DFT results

| Compound | System | Functional | Remark | Work of cleaving inside the RuAl, leaving its interfacial layer attached [J m⁻²] |
|---|---|---|---|---|
| coincidence interface of RuAl(110) with Ta-terminated WC-type TaN(0001) | 6:10 supercell match, relative rotation 24.7°, with the strain (1.6% and -0.5%) applied to TaN | RPBE | not checked against measurements; an idealized interface | 3.54 |